Calculated properties

| formula | symmetry | functional | remark | heat of formation [eV per atom] |
|---|---|---|---|---|
| YAgAl | P-6m2, no. 187 | RPA@r2SCAN | - | -0.4 |
| Hf4VCN4 | I4mm | MACE-MPA-0 (machine-learned potential) | - | -1.5 |
| TiGeO4 | I-4, no. 82 | optB88-vdW | doubtful: it includes the strain energy of another functional's geometry | -2.3 |
| LiBaSrO6At | F-43m, no. 216 | DFT-HSE06 | - | -1.8 |
| V2CoIrSi2 | P-4m2 | SevenNet-0 (machine-learned potential) | - | -0.4 |
| NbPd6Cu | Amm2 | DFT-HSE06 | doubtful: it includes the strain energy of another functional's geometry | -0.4 |
| Sr2PtPdPb4 | Amm2, no. 38 | PET-MAD-S 1.6 (machine-learned potential) | - | -0.6 |
| ordered W0.5Mo0.5AsBr | P3m1, no. 156 | r2SCAN+rVV10 | - | -0.2 |
| Ba5Sn | P4/mmm, no. 123 | optPBE-vdW | - | -0.2 |
| MgMoMn2B4 | Pmmm, no. 47 | SevenNet-l3i5 (machine-learned potential) | - | -0.4 |
| potassium fluoroselenite | P21/m, no. 11 | DFT (LDA) | doubtful: it includes the strain energy of another functional's geometry | -1.8 |
| Tl2CdPbS4 | I-42m | DFT-r2SCAN | - | -0.4 |
| Zr3PtPdNiCd3 | P-62m, no. 189 | DFT-PBEsol | - | -0.5 |
| Bi3TeS2 | P-3m1, no. 164 | rev-vdW-DF2 | - | -0.3 |
| Lu2Pt | Pnma, no. 62 | vdW-DF2 | doubtful: it includes the strain energy of another functional's geometry | -1.0 |
| BaLuCuAlO5 | P4mm, no. 99 | DFT-r2SCAN | - | -2.8 |
| CaIrAu | Imma | DFT-PBEsol | - | -0.5 |
| PbVF6 | R-3m, no. 166 | DFT-r2SCAN | - | -3.0 |
| MgY2SiO6 | R-3, no. 148 | DFT-PBEsol | - | -3.3 |
| La2Pt3In3 | Amm2, no. 38 | optB88-vdW | - | -0.7 |
| Cd6S2SeTe3 | P3m1, no. 156 | DFT-r2SCAN | - | -0.6 |
| Mg2Pb3S3Se2 | R-3m | DFT-r2SCAN | - | -1.0 |
| Y2Fe3Al | R-3m, no. 166 | DFT-PBEsol | - | -0.2 |
| LuCrRh6 | P4/mmm, no. 123 | MACE-MPA-0 (machine-learned potential) | - | -0.3 |
| Ta2RhPt | Cmmm, no. 65 | RPA@r2SCAN | - | -0.6 |
| TiNi7 | P-6m2, no. 187 | DFT (LDA) | - | -0.2 |
| TaTi3Al8 | Cm, no. 8 | PET-OMat-S (machine-learned potential) | - | -0.4 |
| LaNiSi | I41md, no. 109 | SevenNet-0 (machine-learned potential) | - | -0.7 |
| MgBe3Se4 | P-43m | DFT-r2SCAN | - | -1.0 |
| ZrMo2S8 | C2/m, no. 12 | DFT-HSE06 | doubtful: it includes the strain energy of another functional's geometry | -0.5 |
| LuHBrI | P-3m1, no. 164 | MS-B86bl | doubtful: it includes the strain energy of another functional's geometry | -1.2 |
| VWTiHf2N5 | Imm2, no. 44 | DFT-r2SCAN | doubtful: it includes the strain energy of another functional's geometry | -1.4 |